First-principles data

crystal & space group & case & method & remark & result \\
\hline
Si & Fd-3m, #227 & Si-site Se at the (111) ISF, charge 0 & r2SCAN (VASP) & - & defect relaxation volume away from the fault, in the bulk-like region 4.2 Å³ \\
3C-SiC & - & La interstitial, in the lowest form on its migration path & HSE06 hybrid DFT & not checked against measurements & relaxation volume in charge state +3 with the Fermi level at the valence band maximum 25.0 Å³; charge-state +3 relaxation volume, Fermi level pinned to the conduction band edge 23.8 Å³ \\
monoclinic HfO2 & - & Cr interstitial, in the lowest form on its migration path & r2SCAN meta-GGA & a rival form or path lies close; not checked against measurements & relaxation volume in charge state +3 with the Fermi level at the valence band maximum 6.5 Å³; charge-state +3 relaxation volume, Fermi level pinned to the conduction band edge 9.1 Å³ \\